Calculated properties

We ran r²SCAN on CdCuEr$_{2}$ [P4/mmm] (remark: 4f moments left out) and found that its net spin moment is 0.00 μB per atom.
We ran r²SCAN on a (010)-oriented surface of Ru$_{2}$Sc$_{7}$Te$_{2}$ [Imm2] and found that its surface energy γ is 0.74 J/m^2.
When cubic spinel Ga$_{2}$ZnO$_{4}$ is calculated with HSE06, the calculated band gap is 4.39 eV.
When α-Zn$_{3}$P$_{2}$O$_{8}$ is calculated with HSE06, the formation energy per atom is -2.08 eV/atom. When Zn3P2O8 (phase not stated) is measured, the formation enthalpy is -2892 kJ/mol (298 K).